Simulation summary

orthorhombic ordered Sc3.5Ga1.5N (#65)
functional: r2SCAN meta-GGA
shear modulus: 71.7 GPa
Young's modulus: 174 GPa
Poisson ratio: 0.22
density: 4.44 g/cm³
hydrostatic bulk modulus: 101 GPa
universal anisotropy index: 0.20

hexagonal AuCuN2Ti4 (#187)
functional: r2SCAN meta-GGA
electrons per atom (filled shells, N 2p): 4.1
band centre from the Fermi level (filled shells, N 2p): -5.61 eV